Calculated properties

InSrClBr₂ in #11, +2.4% (001) biaxial strain, out-of-plane dimension fixed by MACE-MPA-0 (machine-learned potential) → strain energy E_s 4.604 meV atom⁻¹, mean biaxial stress (tension positive) 0.786 GPa
CdSr₂Sb₂ in #36, [001] axis strained uniaxially by +1% by r2SCAN meta-GGA → strain energy E_s 0.283 meV atom⁻¹, σ (uniaxial, tension positive) 0.270 GPa
CuScS2 in I-42d, +2.25% shear strain between [001] and [110] by r2SCAN meta-GGA → strain energy E_s 0.693 meV atom⁻¹, shear stress σ_s 0.471 GPa
GeSi₇ in #115, under uniaxial strain of -4.5% in the [001] direction, other dimensions fixed by GFN1-xTB (tight binding) → strain energy E_s 18.64 meV atom⁻¹, σ (uniaxial, tension positive) -6.109 GPa
Ag3SO4F in P-43m, -3% uniaxial strain along [110] by r²SCAN+D4 → strain energy E_s 0.996 meV atom⁻¹, σ (uniaxial, tension positive) -0.821 GPa
zinc telluride (ZnTe) in #181, [11̄00] axis strained uniaxially by -1.6% by r2SCAN meta-GGA → strain energy E_s 1.570 meV atom⁻¹, σ (uniaxial, tension positive) -1.240 GPa
Hg2SeTe in R3m, +1.5% biaxial strain in the (11-20) plane by Stillinger-Weber (force field) → strain energy E_s 2.985 meV atom⁻¹, mean biaxial stress (tension positive) 1.024 GPa
SiGe in #95, under uniaxial strain of +2.4% in the [001] direction, other dimensions fixed by WC → strain energy E_s 5.244 meV atom⁻¹, σ (uniaxial, tension positive) 3.169 GPa
TcRbF₆ in #225, under biaxial strain of +1% in the (110) plane by WC → strain energy E_s 0.412 meV atom⁻¹, mean biaxial stress (tension positive) 0.176 GPa
ScK₂CsP₂O₈ in #164, under uniaxial strain of +2.4% in the [112̄0] direction, other dimensions fixed by r2SCAN meta-GGA → strain energy E_s 4.254 meV atom⁻¹, σ (uniaxial, tension positive) 3.759 GPa
Mg₂SrH₆ in #162, -2.25% (112̄0) biaxial strain, out-of-plane dimension fixed by optPBE-vdW → strain energy E_s 4.296 meV atom⁻¹, mean biaxial stress (tension positive) -2.192 GPa
YLaMg₄ in #216, -4.5% (110) biaxial strain, out-of-plane dimension fixed by PET-MAD-S 1.6 (machine-learned potential) → strain energy E_s 32.02 meV atom⁻¹, mean biaxial stress (tension positive) -4.484 GPa
Bi₂SrS₆ in #162, [11̄00] axis strained uniaxially by +2% by mBEEF → strain energy E_s 1.291 meV atom⁻¹, σ (uniaxial, tension positive) 0.725 GPa
ZnMg₃O₄ in #221, [111] axis strained uniaxially by -3% by WC → strain energy E_s 8.260 meV atom⁻¹, σ (uniaxial, tension positive) -9.185 GPa
δ-AuSn in P63/mmc, -0.5% uniaxial strain along [11-20] by DFT (PBEsol) (remark: doubtful: the k-mesh, or the interpolation on it, may be too coarse) → strain energy E_s 0.012 meV atom⁻¹, σ (uniaxial, tension positive) -0.099 GPa
SnCdAg₂STe₃ in #8, [010] axis strained uniaxially by -3% by DFT (PBEsol) → strain energy E_s 3.623 meV atom⁻¹, σ (uniaxial, tension positive) -1.256 GPa